Calculated properties

Fe2Co4Zn2C (I4/mmm) / r2SCAN + spin-orbit coupling / magnetocrystalline anisotropy constant 0.21 MJ/m³ / magnetocrystalline energy 0.021 meV per magnetic atom / μ₀H_a 0.44 T / magnetic hardness parameter √(K/(μ₀M_s²)) 0.43 / upper limit of the energy product 260 kJ/m³
Al(111) on NiGe(111) (MnP structure) / r2SCAN+rVV10 (remark: this method failed its lab check) / contact angle θ 40 degrees
Ba4Zn2In (#166) / r2SCAN meta-GGA / zz component of the Zn electric-field-gradient tensor in its principal axis system 0.26 ×10²¹ V/m² / magnitude of e²qQ/h at the Zn site 0.766 MHz / highest zero-field quadrupole resonance frequency of the Zn nuclei 0.230 MHz / zz component of the In electric-field-gradient tensor in its principal axis system -0.87 ×10²¹ V/m² / magnitude of e²qQ/h at the In site 16.2 MHz / highest zero-field quadrupole resonance frequency of the In nuclei 2.70 MHz
Fr2MnBr5 (#107) / r2SCAN + spin-orbit coupling / orbital magnetic moment of manganese with spins along the a axis 0.031 μ_B
Ca2CuRh3O8 (#8) / r2SCAN meta-GGA / rms displacement of Ca along the a axis at 298 K 0.093 Å / RMS atomic displacement (Ca, b axis, 298 K) 0.091 Å / root mean square atomic displacement (Ca, ∥ c, 298 K) 0.080 Å / rms displacement of Cu along the a axis at 298 K 0.087 Å / RMS atomic displacement (Cu, b axis, 298 K) 0.070 Å / root mean square atomic displacement (Cu, ∥ c, 298 K) 0.100 Å
TiV6Sn6 (P6/mmm) / r2SCAN meta-GGA / magnitude of e²qQ/h at the V site 7.55 MHz / highest zero-field quadrupole resonance frequency of the V nuclei 1.54 MHz
CuAl(11-2) (C2/m) contact on LaAsTe(101) (Pnma) / r2SCAN+rVV10 with HSE06 band edges (remark: this method failed a lab check: a barrier's change between two metals on one substrate) / Φ_Bp 0.32 eV
bilayer Mg3Si2O5(OH)4 (space group 185) / r2SCAN+rVV10 / work of adhesion (W_ad) 0.223 J/m^2 / tangential stiffness 6.8 GPa/nm
HoBi2O4I (P4/mmm) / HSE06 hybrid DFT (remark: 4f levels left out) / computed fundamental gap including spin–orbit effects 1.77 eV / computed minimum vertical band gap in the presence of SOC 2.02 eV
Ba4Sr2Ca5 (#12) / r2SCAN meta-GGA / electronic DOS g(E_F) 0.36 per eV per atom / bare linear specific-heat coefficient γ_b 9.2 mJ/(mol K²)
Fe2Pt (#12) / r2SCAN meta-GGA / zz component of the Pt electric-field-gradient tensor in its principal axis system -4.06 ×10²¹ V/m² / Pt-site field-gradient asymmetry parameter 0.02
SrNi3Ir2 (#63), Mössbauer hyperfine parameters of 193Ir / r2SCAN meta-GGA / quadrupolar splitting for Ir -1.99 mm/s / zz component of the Ir electric-field-gradient tensor in its principal axis system -12.1 ×10²¹ V/m² / Ir-site field-gradient asymmetry parameter 0.64